Simulation summary

- α-cristobalite SiO₂(101) slab with single (Q3) silanols at a coverage of 4.9 nm⁻², O atom (in C9H17N2O3Zr; bonded to O and C; accepting an H bond from O) of the adsorbed product of the step O-Zr(C5H5)(NMe2)2* + O3 → O-Zr(C5H5)(NMe2)(NMeCH2-OOOH)* (earlier: ZrCp(NMe2)3 binds at O-H and loses NMe2 as HNMe2), coverage = 0.61/nm2: r2SCAN ΔSCF on r2SCAN+rVV10 geometries (remark: its lab check passed, but had no case like this; the product may have lower forms; less sure, as electrons probably drifted into a level that the hole pulls down) O 1s core-level binding energy (CLBE, from the surface's pre-adsorption vacuum level, aligned to one measured peak) 539.16 eV, O 1s CLS relative to the substrate component 1.18 eV, core-hole screening contribution to the O 1s BE shift relative to the substrate signal -0.78 eV
- 5-atom Co cluster on the β-Si₃N₄(101̄0) surface terminated by 4.5 NH₂ and 4.5 NH per nm², most stable configuration found, no reaction with the surface: r2SCAN+rVV10 (remark: this method missed its lab check; may include a change of the surface itself; rests on an intact structure that is metastable against reacting with the surface; the program warned about an electronic state) energy gain per atom on clustering of isolated adatoms (positive if clustering is favorable) 1.44 eV
- a-Ga-Zn-O (cation ratio Ga:Zn = 1:1), Zn atom (bonded to 4 O at 1.96 to 2.12 Å), defect-free, melt-quenched sample 8: LAK on r2SCAN geometries (remark: such values missed their lab check; a learned potential made the glass) nuclear quadrupole coupling constant C_Q of ⁶⁷Zn -18.2 MHz
- In-Ga-Zn oxide (amorphous, 3:2:1 metal atomic ratio), O atom (neighbours Zn at 1.90 Å (which has 4 O), Zn at 1.99 Å (4 O), In at 2.14 Å (6 O), In at 2.42 Å (6 O)), defect-free, melt-quenched sample 7, broadened by 1 eV, energy scale aligned to the experimental peak of ZnO: r2SCAN with a full core hole (remark: not checked against measurements; a learned potential made the glass) O K-edge XANES peak height (absolute cross section, peak 1 of 3) 1.05 Mb, O K-edge XANES peak height (absolute cross section, 2nd of 3 peaks) 0.68 Mb, O K-edge absorption cross section at the 3rd of 3 peaks 0.60 Mb
- interstitial O near the interface of SiO2 on the polar faces of 4H-SiC, 0.3 Å into the 4H-SiC from interface 1, the Si face, (0001), of 4H-SiC against SiO2, bonded to 1 C + 1 Si at charge 0, bonded to 4 Si at charge -2: HSE06 hybrid DFT (remark: one site in one model; its depth differs with its charge) net spin polarization N↑ − N↓ in charge state -2 0.00 Bohr magnetons, O–Si bond length, the shortest bond of the O atom, in charge state -2 1.766 Å, IAO charge of the O atom, charge state -2 -0.91 e
- iridium oxide (P4₂/mnm, #136), rutile-type structure, shear on (010) along [001], other stresses relaxed: r2SCAN meta-GGA (remark: run without spin, though a magnetic state lies lower at the highest stress) relative volume change at 21% shear strain -0.1 %, relative volume change at 24.5% shear strain 0.0 %, relative volume change at 28% shear strain -0.1 %, relative volume change at 31.5% shear strain -0.2 %, relative volume change at 35% shear strain -0.6 %, relative volume change at 38.5% shear strain -1.0 %
- reaction Cu(acac)2* → Cu(acac)* + acac* on Al-terminated θ-CuAl2(001) precovered with 1.1 acac per nm², 1.83 nm² cell, acac: acetylacetonate: rev-vdW-DF2 (remark: the saddle has no imaginary mode on a rigid slab) TS Cu···O distance (bond cleavage) 3.07 Å, Bader charge on the adsorbate in the transition state (net) -3.95 e
- H-transfer step from adsorbed CH₄ to the Rh(100) surface, CH₄* → CH₃* + H*: RPBE//rev-vdW-DF2 (remark: the reactant is unbound in this method, so this means little) Ea from the adsorbed reactant 0.75 eV
- In-Ga-Zn oxide (amorphous, 2:3:1 metal atomic ratio), O atom (neighbours Ga at 1.86 Å (which has 4 O), Zn at 2.15 Å (5 O), In at 2.19 Å (5 O), In at 2.23 Å (6 O); 3.33 Å from the defect) at an O vacancy (charge 0; the missing O was bonded to 2 In and 2 Ga; nearest metals Ga at 1.7 Å, In at 1.9 Å, Ga at 2.6 Å, In at 2.7 Å and Ga at 3.6 Å): r2SCAN ΔSCF (remark: not checked against measurements; a learned potential made the glass) O 1s core-level binding energy shift relative to the O average in the defect-free film -0.59 eV
- reaction Ir(EtCp)(chd)(g) + 3/4 O2(g) → Ir(s) + cyclo[C(CHCH3)CHCHCHCH](g) + C6H6(g) + 3/2 H2O(g), chd: 1,3-cyclohexadiene: CCSD(T) with measured sublimation enthalpies reaction enthalpy ΔH at T = 298 K -2.82 eV
- amorphous In-Zn oxide (In:Zn = 2:1), O atom (neighbours In at 2.13 Å (which has 6 O), In at 2.17 Å (5 O), In at 2.18 Å (5 O), In at 2.24 Å (5 O)), defect-free, quenched sample 2, 1 eV broadening, energy scale calibrated to ZnO's measured peak: LAK with a full core hole on r2SCAN geometries (remark: not checked against measurements; a learned potential made the glass) O K-edge XANES peak height (absolute cross section, peak 1 of 3) 0.99 Mb, O K-edge XANES peak height (absolute cross section, 2nd of 3 peaks) 0.70 Mb, O K-edge absorption cross section at the 3rd of 3 peaks 0.75 Mb
- acidic hydrolysis of PH(O)(OCH₂CH₃)-OCH₂CH₃ at the P-O bond by H₃O⁺ in aqueous solution, 1 M etchant, 3 more waters treated explicitly, associative channel: LC-ωPBE-D3(BJ)/SMD//B3LYP-D4 (remark: this method missed its lab check; probably too high, as the hydronium must stay beside the bond) log₁₀(k_TST/s⁻¹) per bond (25 °C, [etchant] = 1 M) -8.4